First-principles data

β-Si3N4(0001) surface with 6.0 NH2/nm² and 6.0 NH/nm², reaction N-H* + CoCp(CO)2 → N-Co(CO)2* + CpH (first ligand exchange), surface supercell of 1.50 nm² | transition-state theory on HSE06-D3(BJ)//r2SCAN+rVV10 (remark: r2SCAN+rVV10 missed its lab check on barriers) | log10 of the rate constant of crossing the barrier in s⁻¹ (from the adsorbed state, 100 °C) -17.1 | log10 of the rate constant of crossing the barrier in s⁻¹ (from the adsorbed state, 200 °C) -10.8 | log10 of the rate constant of crossing the barrier in s⁻¹ (from the adsorbed state, 300 °C) -6.8 | log10 of the rate constant of crossing the barrier in s⁻¹ (from the adsorbed state, 400 °C) -3.9
Si dangling-bond site backed by three C and substituted with N, near the SiO2/4H-SiC(11-20) interface, 0.8 Å from interface 2, 4H-SiC side | HSE06 (remark: one site in one model; not checked against measurements) | passivation reaction energy (negative if exothermic) exchanging atoms with N2 molecules and Si (Fermi level at mid-gap of 4H-SiC) 2.36 eV
Ir_2 on hydroxylated m-HfO2(-111) (2.3 terminal and 2.3 bridging OH groups per nm²), lowest-energy structure found, surface reactions included | HSE06+D3(BJ)//r2SCAN+rVV10 (remark: the same calculation in r2SCAN+rVV10 missed its lab check; it reacts with the surface, and a lower structure may well be missing) | binding energy per atom against isolated adatoms (positive if bound) 0.26 eV
Au(C3H4N2)(H2O)+ + C3H4N2 = Au(C3H4N2)2+ + H2O (aqueous), ligand, in any protonation state: pyrazole | LC-ωPBE-D3(BJ)/SMD//B3LYP-D4 with no outer waters (remark: the same calculation in ωB97M-V/SMD missed its lab check; the method's mean absolute error on like measurements is 10.4 log units) | log10 of the binding constant at 25 °C 10.0
4H-SiC (space group P63mc, No. 186), F-vacancy pair (F_{C}–V_{C}), both on k sites of C, spin moment 0 μB in charge state +3 and 1 μB in charge state +2, metastable in charge state +3 | r2SCAN + one-dimensional multiphonon theory with HSE06 coupling (remark: from an extrapolated curve; other routes probably dominate; such values missed their lab check badly, and real capture can be far faster) | direct multiphonon capture cross-section at 300 K (electron capture at charge +3) 1e-21 cm²
an extra Ir atom in amorphous Si4O5N2, mean over cells' lowest sites | HSE06 on r2SCAN geometries (remark: not checked against measurements; a learned potential made the glass; inside a band) | transition level above valence band (+3/+2) -0.17 eV
alpha-As2Te3 (space group C2/m, No. 12), Br substituting for Te (Br_{Te}), 4i site, CN = 3 (As), mean d = 2.80 Å | r2SCAN+rVV10 (remark: this charge state isn't settled) | distance from the Br atom to its nearest neighbour, As (charge +1) 2.77 Å | displacement of the Br atom from the lattice site (charge +1) 0.10 Å
the reaction HCOOH* → COOH* + H* on Ru(10-15) precovered with 8.9 CO per nm², 1.35 nm² cell | harmonic transition-state theory on r2SCAN+rVV10//rev-vdW-DF2 (remark: the same calculation in rev-vdW-DF2 missed its lab check on clean surfaces' barriers; the barrier may be too high, as the path starts above the reactants' lowest state; the layer rearranges into a higher form than its reference, and a lower one may exist; the search may have missed a lower arrangement of the layer; any barrier to entering the layer is left out) | log10 of the reaction probability per collision from the gas (300 °C, if the layer doesn't block it) 0.0